GGA-PBEsol gives SnGeSe4 [P2221] (2 + 2 superlattice) a transverse sound velocity v$_t$ of the polycrystalline aggregate of 1.315 km/s and a Debye characteristic temperature from elastic data of 142.3 K. GGA-PBEsol predicts that Ti2MgZnGa2 [P-6m2] (1 + 1 superlattice) has a transverse sound velocity v$_t$ of the polycrystalline aggregate of 3.562 km/s and a Debye characteristic temperature from elastic data of 468.1 K. PET-OMAD-S (machine-learned potential) predicts that In$_2$GaAlSb$_2$As$_2$ [Cm, No. 8] ((2+2) SL) has a transverse sound velocity v$_t$ of the polycrystalline aggregate of 2.180 km/s and a Debye characteristic temperature from elastic data of 237.4 K. PET-OMAD-S (machine-learned potential) gives Ga$_4$P$_2$SbAs [Cm, No. 8] ((1+1) SL) a transverse sound velocity v$_t$ of the polycrystalline aggregate of 2.749 km/s and a Debye characteristic temperature from elastic data of 321.6 K. GGA-PBEsol predicts that Ru4SiGe [Pmc21] (1 + 1 superlattice) has a transverse sound velocity v$_t$ of the polycrystalline aggregate of 3.182 km/s and a Debye characteristic temperature from elastic data of 449.0 K. r2SCAN meta-GGA gives MgZnC [F$\bar{4}$3m, No. 216] ((1+1) SL) a transverse sound velocity v$_t$ of the polycrystalline aggregate of 4.191 km/s and a Debye characteristic temperature from elastic data of 602.5 K. GGA-PBEsol gives HfTiCr$_4$ [F$\bar{4}$3m, No. 216] ((1+1) SL) a transverse sound velocity v$_t$ of the polycrystalline aggregate of 2.881 km/s and a Debye characteristic temperature from elastic data of 403.0 K. GGA-PBEsol gives CaPbCu$_4$O$_6$ [Pmm2, No. 25] ((1+1) SL) a transverse sound velocity v$_t$ of the polycrystalline aggregate of 1.952 km/s and a Debye characteristic temperature from elastic data of 277.9 K. GGA-PBEsol predicts that CsGdSeS [P2/m, No. 10] ((1+1) SL) has a transverse sound velocity v$_t$ of the polycrystalline aggregate of 2.076 km/s and a Debye characteristic temperature from elastic data of 220.1 K. GGA-PBEsol predicts that SrMgCoGa$_2$ [P4/mmm, No. 123] has a transverse sound velocity v$_t$ of the polycrystalline aggregate of 2.692 km/s and a Debye characteristic temperature from elastic data of 327.1 K. GGA-PBEsol predicts that AlGaS$_2$Te [Imm2, No. 44] ((1+1) SL) has a transverse sound velocity v$_t$ of the polycrystalline aggregate of 2.285 km/s and a Debye characteristic temperature from elastic data of 257.2 K. GGA-PBEsol gives SrMgPH [P$\bar{6}$m2, No. 187] a transverse sound velocity v$_t$ of the polycrystalline aggregate of 3.279 km/s and a Debye characteristic temperature from elastic data of 413.1 K. GGA-PBEsol gives Mo$_2$NiPt [Pmm2, No. 25] ((1+1) SL) a transverse sound velocity v$_t$ of the polycrystalline aggregate of 3.068 km/s and a Debye characteristic temperature from elastic data of 424.6 K. GGA-PBEsol predicts that OsRuAl$_4$ [Pmc2$_1$, No. 26] ((1+1) SL) has a transverse sound velocity v$_t$ of the polycrystalline aggregate of 3.298 km/s and a Debye characteristic temperature from elastic data of 456.2 K. HSEsol predicts that CsKBa$_2$Sb$_2$ [P$\bar{3}$m1, No. 164] ((1+1) SL) has a transverse sound velocity v$_t$ of the polycrystalline aggregate of 1.793 km/s and a Debye characteristic temperature from elastic data of 174.3 K. SOGGA gives Na$_4$SiGeO$_6$ [Cm, No. 8] ((1+1) SL) a transverse sound velocity v$_t$ of the polycrystalline aggregate of 3.229 km/s and a Debye characteristic temperature from elastic data of 451.3 K. GGA-PBEsol gives NaLaNiCuAs$_2$ [P3m1, No. 156] ((1+1) SL) a transverse sound velocity v$_t$ of the polycrystalline aggregate of 2.334 km/s and a Debye characteristic temperature from elastic data of 285.1 K. GGA-PBEsol predicts that Pu$_2$Ir$_3$Rh$_3$B$_4$ [P6/mmm, No. 191] ((1+1) SL) has a transverse sound velocity v$_t$ of the polycrystalline aggregate of 2.813 km/s and a Debye characteristic temperature from elastic data of 397.3 K. GGA-PBEsol predicts that Lu$_2$TaNbO$_8$ [C2, No. 5] ((1+1) SL) has a transverse sound velocity v$_t$ of the polycrystalline aggregate of 2.879 km/s and a Debye characteristic temperature from elastic data of 422.3 K.